Calculated properties

formula, system, theory, remark, result
β-Si₃N₄(0001) surface with 6.0 NH₂ and 6.0 NH groups per nm², "F atom (bonded to N of the surface) of reacted F2 (split into FH2N (with NH2 from the slab, with no bond to the surface) and F (on Si)), surface coverage 0.67 nm⁻²", r2SCAN ΔSCF on r2SCAN+rVV10 geometries, not checked against measurements; other products may be lower, "F 1s XPS shift, initial-state part (ref. F bonded to F in F₂ gas) -3.78 eV"
surface-hydroxylated m-HfO₂(1̄11) (2.3 OH_t and 2.3 OH_br per nm²), "F atom (bonded to S; one of 5 alike) of intact adsorbed SF6, surface coverage 0.76 nm⁻²", r2SCAN ΔSCF on r2SCAN+rVV10 geometries, not checked against measurements, ΔBE_initial(F 1s) vs. F bonded to S in SF₆(g) 0.38 eV